Formula, Case, Theory, Remark, ¹⁷O quadrupolar coupling constant C_Q [MHz]
low-density amorphous InGaZnO4 (5.24 g/cm³), "O atom (bonded to 2 In and 2 Zn; 3.61 Å from the defect) at an O vacancy holding two H (charge +2; as one H on metal and a hydroxyl; the missing O was bonded to 2 Ga and 2 Zn; nearest metals Ga at 1.8 Å, Ga at 1.9 Å, Zn at 2.6 Å, Zn at 3.4 Å and Zn at 3.6 Å)", LAK on r2SCAN geometries, such values missed their lab check; a learned potential made the glass; includes a lasting rearrangement of the glass, -2.87